First-principles data

compound & case & theory & remark & calculated band-gap energy at 2 V/nm [eV] \\
\hline
4-layer stack of InSe in AbbA BccB AbbA BccB stacking & sites lettered from the bottom, anions in capitals, in an applied vertical field D/ε0, positive upward, atoms held fixed & rev-vdW-DF2 & not checked against measurements & 0.494 \\
AbA BcB-stacked Janus bilayer MoSSe (S-Mo-Se/Se-Mo-S) & sites lettered from the bottom, anions in capitals, in an applied vertical field D/ε0, positive upward, atoms held fixed & r²SCAN+rVV10 & not checked against measurements & 1.310 \\
2L SnS$_2$ with antiparallel AbC-AcB stacking order & sites lettered from the bottom, anions in capitals, in an applied vertical field D/ε0, positive upward, atoms held fixed & rev-vdW-DF2 & not checked against measurements & 1.292 \\